DFT results

According to r2SCAN, CaLu2O4 (Fd-3m) has a lowest optical phonon at the zone centre (negative if imaginary) of 73.39 cm⁻¹, a mean lattice thermal conductivity at 300 K of 14.65 W/(m K) and a mean lattice thermal conductivity at 300 K with a single isotope of each element of 14.67 W/(m K). At the PBEsol level, rhombohedral B7As2Sb5 (R3m) shows a lowest optical phonon at the zone centre (negative if imaginary) of 54.27 cm⁻¹.